Calculated properties

compound & space group & case & functional & remark & result \\
\hline
InGaZnO$_4$ (amorphous, low density, 5.24 g/cm³) & - & In atom (bonded to 6 O at 2.11 to 2.44 Å), quenched structure 4, no defects & r2SCAN with semicore states & such values missed their lab check, which had only other elements; a learned potential made the glass & quadrupole coupling C_Q of ¹¹⁵In 221 MHz \\
monoclinic hafnia & - & Ni interstitial, charge -1, spin 1/2, about C1 symmetry, nucleus: Ni with 3 O at 1.94 to 2.14 Å and 5 Hf at 2.56 to 2.71 Å, part of the defect and with the most spin & hybrid DFT (HSE06) & transition-metal guests' couplings missed their lab check; this charge is never the stable one; much of the isotropic part may be the PAW potential's error; the orbital term is left out, and may be large & principal ⁶¹Ni hyperfine value (smallest in size) 4.52 MHz; principal ⁶¹Ni hyperfine value (middle in size) -101 MHz; principal ⁶¹Ni hyperfine value (largest in size) -195 MHz; core-polarization part of the isotropic ⁶¹Ni hyperfine coupling 55.0 MHz \\
gaseous MgFCl & - & name: chlorofluoromagnesium & ωB97X-D3(BJ) & - & Mg-F distance 1.751 Å; Mg-Cl distance 2.168 Å; Cl-Mg-F angle 180 degrees \\
clean TiN (100) facet & - & reaction Mo(NtBu)2(NMe2)2 → Mo(NtBu)2(NMe2)* + NMe2* (Mo(NtBu)2(NMe2)2 = bis(tert-butylimido)bis(dimethylamido)molybdenum) at a full inhibitor layer of aniline (bound by aniline → C6H6N* + ½ H2; 4.5 per nm²), cell footprint 1.78 nm², gas pressure set to 10 Pa & transition-state theory on r2SCAN+rVV10 & not checked against measurements; from a constrained structure, not a true saddle; its electronic state is in doubt; with estimated vibrations & Arrhenius activation energy of the reaction from the adsorbed state (250 °C) 5.44 eV; log10 of the prefactor of the reaction from the adsorbed state in s⁻¹ (250 °C) 8.6; log10 of the rate constant of the reaction from the adsorbed state in s⁻¹ (250 °C) -43.9 \\
amorphous InZnO_x (In/Zn = 1/1) & - & Zn atom (bonded to 4 O; 2.31 Å from the defect) at interstitial H (charge +1; as a hydroxyl; nearest metals Zn at 2.2 Å, Zn at 2.3 Å, In at 2.4 Å, Zn at 2.8 Å and In at 2.9 Å) & HSE06 on r2SCAN geometries & such values missed their lab check; a learned potential made the glass & quadrupole coupling C_Q of ⁶⁷Zn 22.1 MHz \\
GaAs(100)-(2×2), ending in As dimers with one H each & - & etch step *AsH + HCl(g) → Cl (on 2 Ga) + *AsH-H (HCl splitting its H-Cl bond), 1.28 nm² cell & r2SCAN+rVV10 & not checked against measurements & adsorption energy before reaction (negative if bound) -0.33 eV; reaction energy (from the separated reactants to the product) -0.68 eV \\
cubic CdSe (cadmium selenide) & #216 & shifted antiphase boundary (APB) on the (110) plane, rigidly shifted along the boundary plane from the ideal structure, periodicity 30 Å & TASK on r2SCAN geometries & not checked against measurements; a shift away from the gap comes only from the repetition & calculated band gap narrowing 0.061 eV; valence band edge relative to the perfect crystal's 0.119 eV; conduction band edge relative to the perfect crystal's 0.057 eV \\
Mn-doped Σ11 (113)[1$\bar{1}$0] symmetric tilt grain boundary in fcc Rh & - & one solute per 0.84 nm² of boundary area & DFT (PBEsol) & the same calculation in r2SCAN missed its lab check & segregation energy from a substitutional site in bulk Rh (negative if bound) (most stable site) -0.05 eV \\
clean (111) facet of Pt & - & reaction Mo(NMe2)4 → Mo(NMe2)3* + NMe2* (Mo(NMe2)4 = tetrakis(dimethylamido)molybdenum), A = 1.07 nm² per cell & r2SCAN+rVV10 & not checked against measurements; its electronic state is in doubt; other bonds change too & reaction energy (from the separated reactants to the adsorbed products, with the surface annealed) -4.17 eV \\
substitutional silicon defect (Si_C) near the SiO$_2$-on-SiC interface (4H polytype, (11$\bar{2}$0) plane) & - & on the 4H-SiC side, 3.7 Å from interface 2, site with 4 Si nearest neighbors & hybrid DFT (HSE06) & one site in one model & net spin moment (charge state 0) 0.00 μB; length of the Si atom's shortest bond, to Si (charge state 0) 2.153 Å; intrinsic atomic orbital (IAO) charge of the Si atom (charge state 0) -0.27 e \\
gas-phase ion-pair formation e⁻ + Hf(NH2)2(NMe2) → Hf(NH2)2⁺ + NMe2⁻ + e⁻ & - & - & PBE0-D3(BJ)//ωB97X-D3(BJ) & not checked against measurements & thermochemical threshold energy at 0 K 9.56 eV \\
gaseous MoH(CO)5 & - & name: pentacarbonylhydridomolybdenum & binary-encounter-Bethe (BEB) theory on Hartree-Fock orbitals with an ωB97M-V threshold & not checked against measurements; its ionization threshold is unsure; Hartree-Fock's electronic state may differ from DFT's & total electron-impact ionization cross section at 10 eV 0.350 Å²; total electron-impact ionization cross section at 12 eV 1.12 Å²; total electron-impact ionization cross section at 15 eV 2.35 Å²; total electron-impact ionization cross section at 20 eV 4.74 Å²; total electron-impact ionization cross section at 30 eV 10.2 Å²; total electron-impact ionization cross section at 50 eV 15.4 Å² \\
the reaction CH3C(CH3)NCCH* → CH3C(CH3)N* + CHC* on Co/Si-terminated CoSi(100) & - & - & RPBE//rev-vdW-DF2 & not checked against measurements & reaction energy (each species adsorbed separately) -0.42 eV \\
amorphous Al2O3 & - & one H2O molecule & transition-state theory on PBE0-D3(BJ) on r2SCAN+rVV10 geometries & not checked against measurements; a learned potential made the glass; for the intact gas, which may also react with the glass; may be too low, as a cell with no path isn't counted; uncertain by an order of magnitude or more; a real film may be far more permeable; in some cells the gas reacts beyond the saddle, or a lower path may be missing & log10 of the permeability in mol/(m s Pa) (dilute gas, 200 °C, median from one cell) -39.1; log10 of the permeability in mol/(m s Pa) (dilute gas, 400 °C, median from one cell) -32.3 \\
3C-SiC (F-43m) with In on 3.7% of the C sites (1.8×10²¹ cm⁻³) & - & periodic array of neutral dopants, at the undoped r2SCAN lattice, no spin-orbit coupling & TASK on r2SCAN geometries & not checked against measurements & share of the conduction band edge on In 5.7 %; spin splitting of the conduction band edge (minority minus majority) 0.030 eV \\
gaseous InH2(OEt)⁻ & - & doublet, anion of: ethoxodihydridoindium & ωB97X-D3(BJ) & - & shortest In-H distance (center to ligand) 1.781 Å; longest In-H distance (center to ligand) 1.793 Å; In-O distance 2.098 Å; H-In-H angle 115 degrees; H-In-O angle 104 degrees \\
amorphous InGaO_x (In/Ga = 3/1) & - & O atom (neighbours Ga at 1.91 Å (which has 5 O), Ga at 1.93 Å (5 O), In at 2.13 Å (5 O); 3.03 Å from the defect) at an O vacancy (charge 0; the missing O was bonded to 1 In and 2 Ga; nearest metals Ga at 2.0 Å, In at 2.0 Å, Ga at 2.7 Å, Ga at 3.2 Å and In at 3.5 Å), broadened by 1 eV, energy scale aligned to the experimental peak of ZnO & LAK with a full core hole on r2SCAN geometries & such values missed their lab check; a learned potential made the glass & onset of the O K-edge absorption (where the cross-section reaches 0.25 Mb) 531.88 eV; centroid of the O K-edge absorption (over 528 to 548 eV) 538.96 eV; peak energy of the O K-edge absorption (1st of 3 peaks) 533.8 eV; peak energy of the O K-edge absorption (2nd of 3 peaks) 541.1 eV; peak energy of the O K-edge absorption (3rd of 3 peaks) 546.3 eV \\
silicon-I & - & substitutional Au dopant complexed with a substitutional N dopant, charge 0, spin 1, about C3v symmetry, nucleus: Si with 4 Si at 2.34 to 2.36 Å, 3.82 Å from the atom with the most spin, mean of 3 alike & hybrid DFT (HSE06) & the ground state is unsure; the isotropic part lacks core polarization & isotropic ²⁹Si hyperfine coupling a 3.39 MHz; axial ²⁹Si hyperfine coupling b (A∥ = a + 2b) 0.37 MHz \\
amorphous In-Ga-Zn oxide (In:Ga:Zn = 2:1:2) & - & O atom (neighbours Zn at 1.93 Å (which has 4 O), Zn at 1.98 Å (4 O), Zn at 2.00 Å (4 O), In at 2.11 Å (5 O); 2.29 Å from the defect) at an O vacancy (charge +2; the missing O was bonded to 1 Ga and 3 Zn; nearest metals Ga at 1.8 Å, Zn at 2.0 Å, Zn at 2.2 Å, Zn at 2.7 Å and In at 3.6 Å), 1 eV broadening, energy scale calibrated to ZnO's measured peak & r2SCAN with a full core hole & not checked against measurements; a learned potential made the glass & peak cross-section of the O K-edge absorption (1st of 2 peaks) 0.72 Mb; peak cross-section of the O K-edge absorption (2nd of 2 peaks) 1.42 Mb \\
reaction 2 Ru(CO)5(g) + Si3H8(g) → Ru2Si3(s) + 10 CO(g) + 4 H2(g) & - & - & RPBE//rev-vdW-DF2 & this method missed its lab check, putting depositions too far uphill & electronic reaction energy 3.17 eV; reaction free energy with each gas at 1 bar (200 °C) -4.10 eV; reaction free energy with each gas at 1 bar (300 °C) -5.47 eV; reaction free energy with each gas at 1 bar (400 °C) -6.83 eV \\
loss of one H from SiHOC(CH$_3$)(CHC(CH$_3$)(O))* to form SiOC(CH$_3$)(CHC(CH$_3$)(O))* and H* on nickel (111) & - & - & rev-vdW-DF2 & this method missed its lab check & activation barrier from the adsorbed reactant 0.44 eV \\
wurtzite-structure GaN with 33.3% of its cation sites occupied by Er & - & zero stress, one Ga$_{32}$Er$_{16}$N$_{48}$ SQS supercell, best unconstrained minimum-energy path found for switching 48 f.u. & r2SCAN+rVV10 & not checked against measurements & switching barrier 64.5 meV per formula unit \\
Ti at the Σ13 (320)[001] symmetric tilt grain boundary in fcc Cu & - & one solute atom per 0.69 nm² & DFT (r2SCAN) & not checked against measurements & free-surface segregation energy from a substitutional site in bulk Cu (negative if bound) (solute at its most stable site on either fracture surface) -0.27 eV \\
CH$_3$OH* → CH$_2$OH* + H* on the Si-terminated CoSi$_2$(111) surface & - & - & RPBE//rev-vdW-DF2 & not checked against measurements & reaction energy (each species adsorbed separately) 0.22 eV \\
zinc-blende GaSb & F-43m & interstitial P & DD-RSH-CAM & an unsure finite-size correction; not converged with the cell's size; a lower state may be missing; spin-orbit coupling matters here, and is left out; a charge may not be stable; this method missed its lab check & transition level above valence band (+1/0) 0.38 eV; transition level below conduction band (+1/0) 0.63 eV; transition level above valence band (0/-1) 0.45 eV; transition level below conduction band (0/-1) 0.56 eV \\
amorphous GaZnO_x (Ga/Zn = 2/1) & - & Ga atom (bonded to 4 O at 1.83 to 1.85 Å), quenched structure 2, no defects & LAK on r2SCAN geometries & such values missed their lab check; a learned potential made the glass & quadrupole coupling C_Q of ⁷¹Ga 9.5 MHz \\
gas-phase dissociation Mo(NtBu)2Me2⁻ → Mo(NtBu)2Me + CH3⁻ & - & - & ωB97M-V//ωB97X-D3(BJ) & not checked against measurements & dissociation energy at 0 K 3.85 eV \\
a-Ta$_2$O$_5$ (4.7 OH/nm²) & - & reaction O-[C3H9Si]* + MoCl5 → O-MoCl4* + [C3H9Si]Cl at a full inhibitor layer of (dimethylamino)trimethylsilane (bound by SiMe3(NMe2) + H* → SiC3H9* + C2H7N; 3.9 per nm²), cell footprint 1.27 nm², gas pressure set to 10 Pa & transition-state theory on optB88-vdW//r2SCAN+rVV10 & not checked against measurements; a higher saddle may lie on the way; an unconfirmed saddle; one patch of a glass that a learned potential made; other bonds change too; the slab has a lower form; with estimated vibrations & log10 of the net rate per site in s⁻¹, ignoring competing reactions (250 °C) -22.8; log10 of the net rate per site in s⁻¹, ignoring competing reactions (400 °C) -17.7; log10 of the net rate per site in s⁻¹, ignoring competing reactions (550 °C) -14.5 \\
O interstitial near the amorphous SiO$_2$/amorphous InGaZnO$_4$ interface & - & 1.7 Å into the amorphous InGaZnO4 from interface 2, bonded to 1 O at charge +2, bonded to 1 Ga + 1 In + 1 Zn at charge -2 & DFT (r2SCAN) & one site in one model; the glass itself may hold the carrier; the same calculation in HSE06 missed its lab check & transition level above valence band of amorphous InGaZnO4 (+1/0) 0.23 eV \\
(110)-oriented SrTiO$_3$/BaZrO$_3$ perovskite superlattice & - & 3 and 1 cation planes in turn, stress-free, space group Pmc21, pseudocubic axes a ≤ b & r2SCAN+rVV10 & not checked against measurements; omits the quantum motion that keeps real SrTiO3 non-polar & mean polar displacement of Ti along a 0.000 Å; mean polar displacement of Ti along b 0.000 Å; mean polar displacement of Ti along c 0.163 Å \\
gaseous MnCp2⁺ & - & triplet, cation of: bis(cyclopentadienyl)manganese & ωB97X-D3(BJ) & - & shortest Mn-C distance (center to ligand) 2.091 Å; longest Mn-C distance (center to ligand) 2.160 Å; Cp-Mn-Cp angle 180 degrees \\
β-Si$_3$N$_4$(0001) surface with 6.0 NH$_2$/nm² and 6.0 NH/nm² & - & reaction N-Ti(NMe2)3* + NH3 → N-Ti(NH2)(NMe2)2* + HNMe2 (co-reactant's ligand exchange; following N-H* + Ti(NMe2)4 → N-Ti(NMe2)3* + HNMe2; the grafted Ti is bonded to one NH of the surface), A = 1.50 nm² per surface cell & transition-state theory on ωB97M-V//r2SCAN+rVV10 with a CCSD(T) cluster correction & r2SCAN+rVV10 missed its lab check on barriers & log10 of the rate constant of crossing the barrier in s⁻¹ (from the adsorbed state, 300 °C) 5.9; log10 of the rate constant of crossing the barrier in s⁻¹ (from the adsorbed state, 400 °C) 7.0 \\